Computed values

r2SCAN predicts that Ca$_2$NiIr$_2$ (space group Immm, no. 71) has a second-order elastic constant C$_{11}$ of 196 GPa, a second-order elastic constant C$_{12}$ of 114 GPa, a second-order elastic constant C$_{13}$ of 39.0 GPa, a second-order elastic constant C$_{22}$ of 299 GPa, a second-order elastic constant C$_{23}$ of 56.0 GPa and a second-order elastic constant C$_{33}$ of 151 GPa. r2SCAN gives Sr$_2$ZrPd$_3$As$_4$ (space group P-4m2, no. 115) a second-order elastic constant C$_{11}$ of 130 GPa, a second-order elastic constant C$_{12}$ of 55.2 GPa, a second-order elastic constant C$_{13}$ of 69.3 GPa, a second-order elastic constant C$_{33}$ of 128 GPa, a second-order elastic constant C$_{44}$ of 29.7 GPa and a second-order elastic constant C$_{66}$ of 28.9 GPa.